DFT results

| Crystal | System | Method | Remark | Energy of formation from the perovskites, 0.375 CaTiO$_{3}$ + 0.625 CaZrO$_{3}$ [meV per formula unit] |
|---|---|---|---|---|
| perovskite CaTiO3 with 5 Zr for Ti in 8 formula units | one quasi-random cell, stress-free | PBEsol | not checked against measurements | 64.4 |